First-principles data

formula	system	functional	remark	result
hydroxylated α-cristobalite SiO2(101) (4.9 OH/nm², single silanols)	etch step (*O)SiCl3 + HF(g) → *OH + SiCl3F(g) (HF breaking the last Si-O back bond; once the site has reacted with 2 HCl), simulation cell of 1.63 nm²	RPBE//r2SCAN+rVV10	not checked against measurements	adsorption energy ΔE_ads of the unreacted species (more negative = more strongly bound) -0.21 eV; reaction energy ΔEr (free reactants → free products) -0.69 eV; relative energy of the adsorbed product state (separated reactants = 0) -0.40 eV; desorption energy of the gas-phase product -0.29 eV
dimerized silicon (100)-(2×1) with one Si–H bond per dimer atom	reaction Si-H* + AlEt3 → Si-Et* + AlHEt2 (ligand's swap with surface hydrogen), in-plane supercell area of 1.18 nm²	r2SCAN+rVV10	not checked against measurements	binding energy of the reactant to the surface (negative if bound) -0.67 eV; reaction energy after byproduct desorption, relative to the separated reactants -0.10 eV; energy of the separated products relative to the separated reactants for the best site identified -0.15 eV; relative energy of the adsorbed product state before desorption (separated reactants = 0) -0.64 eV; desorption energy of the gas-phase product 0.55 eV
H-covered Ge(110)	reaction GaCH3(g) + H* → GaH(CH3)* (insertion in a surface bond) at a surface Ge atom, 1.36 nm² cell	ωB97M-V//r2SCAN+rVV10	not checked against measurements	E_ads of the unreacted molecule (negative = bound) -0.20 eV; E_rxn (product vs. separated reactants) -1.29 eV